Crystal, Symmetry, System, Functional, Remark, Result
tetragonal HfTi₂C₃, #139, -, MACE-MPA-0 (machine-learned potential), without LO-TO splitting, highest zone-center phonon frequency 663 cm⁻¹
hexagonal Zr₃CN₂, #187, -, r²SCAN, -, lattice constant a 3.221 Å; lattice constant c 16.59 Å
monoclinic SrCuBiS₃(001) surface, #11, 8.4 Å film, r²SCAN, -, ionization potential 4.71 eV
cubic Co₄InS₈(001) surface, #216, 4.8 Å film, PBEsol+SOC, -, calculated band gap 0.00 eV
Sc2HfZn6, P6/mmm, "neutral Hf-on-Sc antisite, 27-atom cell", r²SCAN, -, mean outward shift of the defect site's first shell of neighbours -0.017 Å; largest shift of a host atom 0.029 Å
tetragonal Hf₂Zr₃C₂N₃(110) surface, #139, 4.6 Å film, r²SCAN, -, surface energy 1.80 J/m²
tetragonal SrCu₂O₂, #141, "Cd dopant on a Cu site, 25% Cd", r²SCAN, doubtful, mean distance from the doped site to its 2 nearest neighbours 2.294 Å
YGeBi, Cmcm, "neutral Y-on-Bi antisite, 30-atom cell, from the pure elements", HSE06, doubtful: it includes the strain energy of another functional's geometry, formation energy -0.03 eV
monoclinic BaSr₄Ca₈, #12, -, r2SCAN+SOC, -, calculated band gap 0.00 eV
Au3In2Bi2, C2/m, "(001) surface, 5.7 Å film", optB88-vdW, -, density of states within about 0.2 eV of the Fermi level 0.338 states/eV per atom
orthorhombic Pd₃S(100) surface, #63, 11.0 Å film, r²SCAN, -, density of states within about 0.2 eV of the Fermi level 0.532 states/eV per atom
Ag7In3, C2/m, "(100) surface, 21.9 Å film", r²SCAN, -, surface energy 0.80 J/m²
cubic Ni₆In₂C(111) surface, #225, 4.3 Å film, r²SCAN, -, surface energy 1.48 J/m²
tetragonal RhAl₅, #140, -, HISS, -, density of states within about 0.4 eV of the Fermi level 0.207 states/eV per atom
Zr2AuB2, Cmmm, "Sc substituting for Zr, 1 in 12", HSE06, -, density of states within about 0.4 eV of the Fermi level 0.387 states/eV per atom
monoclinic PbSnSSe, #6, -, LDA, -, calculated smallest direct gap 0.851 eV